Calculated properties

compound; space group; system; theory; remark; result
NH6AsO4; I-42d; -; r²SCAN; has imaginary modes; "most imaginary phonon frequency -727 cm-1; highest phonon frequency 3333 cm-1; highest longitudinal phonon frequency at gamma 3333 cm-1"
TmMgGa; P-62m; -; HSE06; -; "undoped conductivity over relaxation time (a, 300 K) 49 ×10¹⁸ per Ω m s; undoped conductivity over relaxation time (a, 600 K) 51 ×10¹⁸ per Ω m s; undoped conductivity over relaxation time (a, 900 K) 53 ×10¹⁸ per Ω m s; undoped conductivity over relaxation time (c, 300 K) 120 ×10¹⁸ per Ω m s; undoped conductivity over relaxation time (c, 600 K) 120 ×10¹⁸ per Ω m s; undoped conductivity over relaxation time (c, 900 K) 120 ×10¹⁸ per Ω m s"
Te4O9; R-3; free holes; HSE06 with spin–orbit coupling; -; "highest power factor over relaxation time (300 K) 16 ×10¹⁰ W/(m K² s); highest power factor over relaxation time (600 K) 25 ×10¹⁰ W/(m K² s); highest power factor over relaxation time (900 K) 28 ×10¹⁰ W/(m K² s)"
Mg2Ge2As3P; C2; electron carriers; r2SCAN with spin–orbit coupling; -; "highest power factor over relaxation time (300 K) 24 ×10¹⁰ W/(m K² s); highest power factor over relaxation time (600 K) 67 ×10¹⁰ W/(m K² s); highest power factor over relaxation time (900 K) 98 ×10¹⁰ W/(m K² s)"
Hf2Pt2InBi; I-42d; for T = 300 K; r²SCAN; -; "cubic forces at classical thermal displacements percent of harmonic 14; four phonon percent of heat carrying phonons scattering 4; tunnelling percent of conductivity 2"
CrAsSe4; C2/m; -; r2SCAN+rVV10; -; computed band gap 0.00 eV
Lu3Y13O24; C2; -; r²SCAN; signs depend on the cell's orientation; "piezoelectric strain coefficient (d34) 0.5 pC/N; piezoelectric strain coefficient (d36) -0.1 pC/N"
thorianite (ThO2); -; for T = 600 K; r²SCAN; -; "lattice thermal conductivity 7.3 W/(m K); isotopically pure lattice thermal conductivity 7.4 W/(m K); lattice thermal conductivity in 100 nm grains 5.9 W/(m K); lattice thermal diffusivity 2.7 mm²/s; isochoric heat capacity 2.68 MJ/(m³ K); heat capacity weighted anharmonic linewidth percent of frequency 4.1"